At the PET-MAD-S 1.6+D3(BJ) (machine-learned potential) level, P₂Se (P2₁/m, monoclinic) ((001) biaxial strain, ε = +1.5%) shows a strain energy of 3.222 meV/atom and an average of the two in-plane principal stresses (tension taken as positive) of 1.602 GPa. According to CHGNet 0.3.0+D3(BJ) (machine-learned potential), H₄PbNCl₃ (R3, rhombohedral) (strained +1.12% in shear between [1-100] and [0001]) has a strain energy of 0.049 meV/atom and a shear component of the stress tensor of 0.067 GPa. At the MACE-MPA-0 (machine-learned potential) level, CuAgIn₂Se₂Te₂ (P1, triclinic) (strained +2.25% in shear between [010] and [100]) shows a strain energy of 1.028 meV/atom and a shear component of the stress tensor of 0.487 GPa. According to SOGGA11, CsRbOsO₂F₄ (Cm, monoclinic) ((001) biaxial strain, ε = -3%) has a strain energy of 6.357 meV/atom and an average of the two in-plane principal stresses (tension taken as positive) of -1.117 GPa. According to WC, wurtzite beryllium selenide ((11-20) biaxial strain, ε = +1.5%) has a strain energy of 3.866 meV/atom and an average of the two in-plane principal stresses (tension taken as positive) of 2.587 GPa. At the r²SCAN level, β-gallium(III) selenide ((010) biaxial strain, ε = +4.5%) shows a strain energy of 25.30 meV/atom and an average of the two in-plane principal stresses (tension taken as positive) of 3.312 GPa. At the GGA-PBEsol level, ZrMo2O8 (Pmn21) (+1% uniaxial strain along [010]) shows a strain energy of 0.237 meV/atom and an applied uniaxial stress (σ > 0 for tension) of 0.420 GPa. According to GGA-PBEsol, chalcopyrite copper indium sulfide ((100) biaxial strain, ε = -1%) has a strain energy of 0.979 meV/atom and an average of the two in-plane principal stresses (tension taken as positive) of -0.762 GPa. At the MEAM (force field) level, PtNi₃ (R-3m, rhombohedral) (strained +1.5% in shear between [1-100] and [0001]) shows a strain energy of 0.677 meV/atom and a shear component of the stress tensor of 1.193 GPa. According to AM05, spinel magnesium orthosilicate ((001) biaxial strain, ε = -3.6%) has a strain energy of 31.22 meV/atom and an average of the two in-plane principal stresses (tension taken as positive) of -15.38 GPa. At the PET-OMat-S+D3(BJ) (machine-learned potential) level, Na₂PtI₆ (R-3, rhombohedral) (uniaxial strain ε = -1.5% along [11-20]) shows a strain energy of 0.517 meV/atom and an applied uniaxial stress (σ > 0 for tension) of -0.318 GPa. At the GGA-PBEsol level, aluminum antimonide (AlSb) (P6₃/mmc, hexagonal) ((0001) biaxial strain, ε = +2%) (remark: doubtful) shows a strain energy of 4.645 meV/atom. At the r²SCAN+D3(BJ) level, rutile germanium dioxide (P4₂/mnm, tetragonal) (uniaxial strain ε = -1% along [110]) shows a strain energy of 1.387 meV/atom and an applied uniaxial stress (σ > 0 for tension) of -4.889 GPa. According to r²SCAN, CdZnSSe (P3m1) (-1.6% biaxial strain in the (0001) plane) has a strain energy of 4.283 meV/atom and an average of the two in-plane principal stresses (tension taken as positive) of -1.816 GPa. According to HSE, Tl₂Au₂Se₃S (Amm2, orthorhombic) (+2.4% axial strain along [010] at fixed cross-section) has a strain energy of 1.518 meV/atom and an applied uniaxial stress (σ > 0 for tension) of 0.715 GPa. At the WC level, 2H-SiC (P63mc) (+2.4% biaxial strain in the (11-20) plane) shows a strain energy of 19.91 meV/atom and an average of the two in-plane principal stresses (tension taken as positive) of 12.14 GPa.